Crystal & System & Theory & Carbon-iodine distance in the activated complex (bond being broken) [angstrom] & Magnitude of the TS imaginary frequency with the slab atoms held fixed [cm-1] & net Bader charge of the adsorbate at the transition state [e] & Zero-point energy correction to the forward activation energy [eV] \\
\hline
surface reaction CH$_3$CH$_2$I_ads → C$_2$H$_5$_ads + I_ads on Rh(111) with 9.9 × 10¹⁴ cm⁻² of preadsorbed CO & surface cell area 1.01 nm² & rev-vdW-DF2 & 3.04 & 47 & 0.48 & -0.06 \\